Calculated properties

At the r2SCAN level, WC-type NbN(11-20) surface in P-6m2 (10.3 Å slab) shows an average nearest-neighbor distance of 2.166 Å, a film thickness (nucleus to nucleus) of 8.673 Å and a shortest interatomic contact of 2.054 Å.
At the PBE level, NiAs-type VP(10-10) surface (5.4 Å slab) shows an average nearest-neighbor distance of 2.353 Å, a film thickness (nucleus to nucleus) of 4.682 Å and a shortest interatomic contact of 2.337 Å.
According to PBEsol, the (10-10) surface of Au5CuSn6 in P-3m1 (3.7 Å film) has an average nearest-neighbor distance of 2.686 Å, a film thickness (nucleus to nucleus) of 2.184 Å and a shortest interatomic contact of 2.602 Å.
At the PBEsol level, C40 VSi2(0001) surface (4.2 Å slab) shows an average nearest-neighbor distance of 2.427 Å, a film thickness (nucleus to nucleus) of 2.310 Å and a shortest interatomic contact of 2.427 Å.
According to PBE, a (110)-oriented film of ZnO (approximately 10 Å thick, with Mg on the outermost Zn sites) has an average nearest-neighbor distance of 1.946 Å, an out-of-plane distance between the outermost atoms of 8.152 Å and a distance from a substituted site to the nearest host atom in the film of 1.884 Å.
According to PBEsol, a (001) film of SiO2 (about 9 Å thick, with Se for the outermost O) has an average nearest-neighbor distance of 1.681 Å, an out-of-plane distance between the outermost atoms of 9.601 Å and a distance from a substituted site to the nearest host atom in the film of 2.075 Å.
According to PBEsol, the (001) surface of CdO in Fm-3m (11.7 Å film) has an average nearest-neighbor distance of 2.348 Å, a film thickness (nucleus to nucleus) of 9.428 Å and a shortest interatomic contact of 2.340 Å.
At the PBEsol level, ordered Ta0.5Nb0.5C(11-20) surface in P-6m2 (4.5 Å slab) shows an average nearest-neighbor distance of 2.095 Å, a film thickness (nucleus to nucleus) of 2.804 Å and a shortest interatomic contact of 2.041 Å.
According to PBE, the (001) surface of Ti3CN2 in Immm (13.6 Å film) has an average nearest-neighbor distance of 2.086 Å, a film thickness (nucleus to nucleus) of 11.99 Å and a shortest interatomic contact of 2.019 Å.
At the PBE level, the (100) surface of LaCuOSe in P4/nmm (8.1 Å film) shows an average nearest-neighbor distance of 2.348 Å, a film thickness (nucleus to nucleus) of 6.274 Å and a shortest interatomic contact of 2.262 Å.
According to PBEsol, NbTiZrN3(11-20) surface in P3m1 (4.6 Å slab) has an average nearest-neighbor distance of 2.095 Å, a film thickness (nucleus to nucleus) of 3.072 Å and a shortest interatomic contact of 1.991 Å.
According to PBEsol, the (11-20) surface of TiP-type HfAs in P63/mmc (9.4 Å film) has an average nearest-neighbor distance of 2.593 Å, a film thickness (nucleus to nucleus) of 8.013 Å and a shortest interatomic contact of 2.531 Å.
At the PBEsol level, ordered Mg0.6Zn0.4O(110) surface in I4/mmm (6.4 Å slab) shows an average nearest-neighbor distance of 2.101 Å, a film thickness (nucleus to nucleus) of 4.352 Å and a shortest interatomic contact of 2.082 Å.
At the PBE level, a (11-20) film of ScAlN2 (about 9 Å thick ({110} on the underlying cubic axes), with Ga for the outermost Al) shows an average nearest-neighbor distance of 2.038 Å, an out-of-plane distance between the outermost atoms of 7.722 Å and a distance from a substituted site to the nearest host atom in the film of 2.013 Å.
According to PBEsol, PdPtFe2(100) surface in I4/mmm (3.8 Å slab) has an average nearest-neighbor distance of 2.538 Å, a film thickness (nucleus to nucleus) of 2.298 Å and a shortest interatomic contact of 2.514 Å.
At the PBE level, WAlCN(11-20) surface in P3m1 (6.2 Å slab) shows an average nearest-neighbor distance of 1.924 Å, a film thickness (nucleus to nucleus) of 4.929 Å and a shortest interatomic contact of 1.835 Å.
At the PBEsol level, ZrHgS3(11-20) surface in R-3c (13.2 Å slab) shows an average nearest-neighbor distance of 2.417 Å, a film thickness (nucleus to nucleus) of 12.49 Å and a shortest interatomic contact of 2.357 Å.
According to PBE, CrNaSe2(11-20) surface in R-3m (7.6 Å slab) has an average nearest-neighbor distance of 2.575 Å, a film thickness (nucleus to nucleus) of 5.827 Å and a shortest interatomic contact of 2.420 Å.
According to r²SCAN+D3(BJ), a freestanding sheet of Bi4Sb2Te9 in C2/m (thickness 1 layer) has an average nearest-neighbor distance of 3.050 Å, an out-of-plane distance between the outermost atoms of 7.570 Å, an a of 4.340 Å and a lattice parameter b of 22.55 Å.
At the LDA level, NbNaO3(11-20) surface in R3c (10.8 Å slab) shows an average nearest-neighbor distance of 1.954 Å, a film thickness (nucleus to nucleus) of 10.08 Å and a shortest interatomic contact of 1.781 Å.
According to PBE, Cu2Pd5(100) surface in C2/m (16.4 Å slab) has an average nearest-neighbor distance of 2.643 Å, a film thickness (nucleus to nucleus) of 15.27 Å and a shortest interatomic contact of 2.607 Å.
At the PBEsol level, ordered Ta0.5Nb0.5P(100) surface in Imm2 (5.0 Å slab) shows an average nearest-neighbor distance of 2.441 Å, a film thickness (nucleus to nucleus) of 3.301 Å and a shortest interatomic contact of 2.356 Å.
At the PBEsol level, the (110) surface of WNi4 in I4/m (8.0 Å film) shows an average nearest-neighbor distance of 2.451 Å, a film thickness (nucleus to nucleus) of 6.992 Å and a shortest interatomic contact of 2.437 Å.
At the PBE level, TaYO4(100) surface in I-4m2 (8.0 Å slab) shows an average nearest-neighbor distance of 1.981 Å, a film thickness (nucleus to nucleus) of 6.922 Å and a shortest interatomic contact of 1.826 Å.